We ran B1WC on GaAlSe2 (space group P-6m2) and found that its theoretical bandgap is 1.87 eV.
When PdSeTe (space group Pmn21, no. 31) is calculated with M06-SX, the theoretical bandgap is 0.00 eV.